First-principles data

HSE06 gives a Sb-for-Ga substitution in GaN (charge +1, spin 1/2, about C3v symmetry, nucleus: Ga with 4 N at 1.93 to 1.97 Å, 5.16 Å from the atom with the most spin, mean of 3 alike) (remark: the isotropic part lacks core polarization) an A_iso(⁶⁹Ga) of 1.87 MHz and a dipolar hyperfine coupling T(⁶⁹Ga) (A∥ = A_iso + 2T) of 2.34 MHz.